{"formula": "BiMgNbO6", "sg": "P-42_1m, #113", "xc": "HSE06", "calculated band gap Eg [eV]": 1.82}
{"formula": "BaMgH3Cl", "sg": "Pnma, #62", "xc": "r2SCAN0", "calculated band gap Eg [eV]": 5.08}
{"formula": "Bi2PtO4", "sg": "Cmce, #64", "xc": "HSE06", "calculated band gap Eg [eV]": 0.72}
{"formula": "Zr7C3Te6", "sg": "P-31m", "xc": "OFR2", "calculated band gap Eg [eV]": 0.00}
{"formula": "brizziite (sodium antimonate)", "xc": "HSE06", "calculated band gap Eg [eV]": 4.69, "experiment": "band gap 3.6 eV (ilmenite)"}
{"formula": "potassium tetrachlorostannate(II) (K2SnCl4)", "sg": "Cc, #9", "xc": "r2SCAN+rVV10", "calculated band gap Eg [eV]": 4.21}
{"formula": "KScS2", "sg": "R-3m, #166", "xc": "r2SCAN+rVV10", "calculated band gap Eg [eV]": 2.08}
{"formula": "Zn16In2O19", "sg": "Immm, #71", "xc": "HSE06", "calculated band gap Eg [eV]": 2.22}